Calculated properties

a-InGaZnO (In:Ga:Zn = 2:3:1), O atom (bonded to 1 In and 2 Ga at 1.85 to 2.15 Å), pristine structure from quench run 5 by r2SCAN with semicore states (remark: such values missed their lab check; a learned potential made the glass) -> ¹⁷O quadrupole coupling constant (C_Q) 5.63 MHz
amorphous In-Ga-Zn oxide (In:Ga:Zn = 4:1:1), O atom (bonded to 4 In; 3.23 Å from the defect) at an O vacancy (charge 0; the missing O was bonded to 4 In; nearest metals In at 1.9 Å, In at 2.2 Å, In at 2.3 Å, In at 2.7 Å and In at 3.9 Å) by r2SCAN (remark: such values missed their lab check; a learned potential made the glass) -> ¹⁷O quadrupole coupling constant (C_Q) 1.52 MHz, asymmetry parameter η of the electric field gradient tensor 0.35
amorphous InZnO_x (In/Zn = 1/1), O atom (bonded to 1 In and 3 Zn; 3.24 Å from the defect) at an O vacancy (charge 0; the missing O was bonded to 1 In and 3 Zn; nearest metals In at 1.9 Å, Zn at 2.0 Å, Zn at 2.3 Å, Zn at 2.4 Å and In at 2.9 Å) by r2SCAN (remark: such values missed their lab check; a learned potential made the glass; it may ionize in a larger cell) -> ¹⁷O quadrupole coupling constant (C_Q) 2.33 MHz, asymmetry parameter η of the electric field gradient tensor 0.72
amorphous InGaO_x (In/Ga = 1/1), O atom (neighbours Ga at 1.89 Å (which has 4 O), Ga at 1.93 Å (4 O), Ga at 1.94 Å (4 O); 2.34 Å from the defect) at an O vacancy (charge 0; the missing O was bonded to 2 In and 2 Ga; nearest metals In at 2.0 Å, Ga at 2.0 Å, Ga at 2.4 Å, In at 2.9 Å and In at 3.4 Å) by HSE06 on r2SCAN geometries (remark: such values missed their lab check; a learned potential made the glass) -> ¹⁷O quadrupole coupling constant (C_Q) 6.90 MHz, asymmetry parameter η of the electric field gradient tensor 0.28
amorphous In-Zn oxide (In:Zn = 2:1), O atom (bonded to 2 In and 1 Zn; 3.21 Å from the defect) at an O vacancy (charge +2; the missing O was bonded to 2 In and 1 Zn; nearest metals In at 2.4 Å, Zn at 2.6 Å, In at 2.8 Å, In at 3.0 Å and In at 3.1 Å) by LAK on r2SCAN geometries (remark: such values missed their lab check; a learned potential made the glass) -> ¹⁷O quadrupole coupling constant (C_Q) 4.01 MHz
amorphous GaZnO_x (Ga/Zn = 1/5), O atom (bonded to 2 Ga and 1 Zn; 3.00 Å from the defect) at an O vacancy (charge 0; the missing O was bonded to 1 Ga and 3 Zn; nearest metals Zn at 1.6 Å, Ga at 1.6 Å, Zn at 2.4 Å, Zn at 2.4 Å and Ga at 3.2 Å) by r2SCAN (remark: such values missed their lab check; a learned potential made the glass) -> ¹⁷O quadrupole coupling constant (C_Q) 5.69 MHz, asymmetry parameter η of the electric field gradient tensor 0.49
amorphous In-Ga-Zn oxide (In:Ga:Zn = 3:1:1), O atom (bonded to 3 In at 2.05 to 2.28 Å), defect-free, quenched sample 5 by r2SCAN with semicore states (remark: such values missed their lab check; a learned potential made the glass) -> ¹⁷O quadrupole coupling constant (C_Q) 3.37 MHz
amorphous InGaO_x (In/Ga = 1/2), O atom (bonded to 1 In and 2 Ga; 3.23 Å from the defect) at interstitial H (charge -1; as H on metal; nearest metals Ga at 1.7 Å, In at 1.9 Å, In at 2.4 Å, Ga at 2.9 Å and Ga at 3.4 Å) by r2SCAN (remark: such values missed their lab check; a learned potential made the glass; usually not the lowest form at this charge) -> ¹⁷O quadrupole coupling constant (C_Q) 5.33 MHz, asymmetry parameter η of the electric field gradient tensor 0.24
amorphous In-Ga-Zn oxide (In:Ga:Zn = 3:2:1), O atom (bonded to 2 In and 1 Ga; 3.24 Å from the defect) at an O vacancy (charge 0; the missing O was bonded to 3 In; nearest metals In at 1.7 Å, In at 2.0 Å, In at 2.3 Å, Ga at 3.0 Å and Ga at 3.5 Å) by r2SCAN (remark: such values missed their lab check; a learned potential made the glass) -> ¹⁷O quadrupole coupling constant (C_Q) 5.92 MHz, asymmetry parameter η of the electric field gradient tensor 0.48
amorphous InZnO_x (In/Zn = 1/3), O atom (neighbours Zn at 1.91 Å (which has 4 O), Zn at 1.94 Å (3 O), Zn at 2.00 Å (3 O), In at 2.16 Å (5 O); 2.59 Å from the defect) at an O vacancy holding one H (charge +1; as H on metal; the missing O was bonded to 1 In and 3 Zn; nearest metals Zn at 2.0 Å, Zn at 2.1 Å, In at 2.4 Å, Zn at 2.8 Å and Zn at 3.4 Å) by r2SCAN (remark: such values missed their lab check; a learned potential made the glass) -> ¹⁷O quadrupole coupling constant (C_Q) -1.52 MHz, asymmetry parameter η of the electric field gradient tensor 0.71
amorphous In-Ga-Zn oxide (In:Ga:Zn = 1:4:1), O atom (bonded to 2 In, 1 Ga and 1 Zn at 1.94 to 2.16 Å), defect-free, quenched sample 4 by LAK on r2SCAN geometries (remark: such values missed their lab check; a learned potential made the glass) -> ¹⁷O quadrupole coupling constant (C_Q) 1.91 MHz
amorphous InZnO_x (In/Zn = 1/5), O atom (bonded to 1 In and 3 Zn; 2.69 Å from the defect) at an O vacancy holding two H (charge 0; as two H on metals; the missing O was bonded to 2 In and 2 Zn; nearest metals Zn at 2.1 Å, Zn at 2.1 Å, In at 2.2 Å, In at 2.8 Å and Zn at 3.2 Å) by LAK on r2SCAN geometries (remark: such values missed their lab check; a learned potential made the glass; the sign means little, as η is near 1) -> ¹⁷O quadrupole coupling constant (C_Q) 1.39 MHz
amorphous InZnO_x (In/Zn = 1/2), O atom (bonded to 1 In and 3 Zn at 2.01 to 2.21 Å), pristine structure from quench run 4 by LAK on r2SCAN geometries (remark: such values missed their lab check; a learned potential made the glass; the sign means little, as η is near 1) -> ¹⁷O quadrupole coupling constant (C_Q) 2.66 MHz
amorphous GaZnO_x (Ga/Zn = 2/1), O atom (bonded to 2 Ga and 1 Zn; 3.55 Å from the defect) at interstitial H (charge -1; as a hydroxyl; nearest metals Zn at 2.3 Å, Ga at 2.4 Å, Ga at 2.5 Å, Ga at 2.7 Å and Ga at 2.8 Å) by HSE06 on r2SCAN geometries (remark: such values missed their lab check; a learned potential made the glass; metals trap two of the electrons; includes a lasting rearrangement of the glass) -> ¹⁷O quadrupole coupling constant (C_Q) 3.89 MHz
a-InGaZnO (In:Ga:Zn = 1:2:1), O atom (bonded to 1 In and 2 Ga; to 1 In, 2 Ga and 1 Zn without the defect; 2.59 Å from the defect) at an O vacancy holding two H (charge +2; as one H on metal and a hydroxyl; the missing O was bonded to 2 In, 1 Ga and 1 Zn; nearest metals Zn at 2.0 Å, In at 2.2 Å, In at 2.3 Å, Ga at 2.5 Å and In at 3.4 Å) by r2SCAN (remark: such values missed their lab check; a learned potential made the glass) -> ¹⁷O quadrupole coupling constant (C_Q) 4.69 MHz, asymmetry parameter η of the electric field gradient tensor 0.45
amorphous InGaO_x (In/Ga = 2/1), O atom (bonded to 3 In and 1 Ga; 3.24 Å from the defect) at an O vacancy holding one H (charge +1; as H on metal; the missing O was bonded to 3 In and 1 Ga; nearest metals In at 2.2 Å, In at 2.2 Å, In at 2.2 Å, Ga at 2.3 Å and Ga at 4.0 Å) by LAK on r2SCAN geometries (remark: such values missed their lab check; a learned potential made the glass) -> ¹⁷O quadrupole coupling constant (C_Q) 1.84 MHz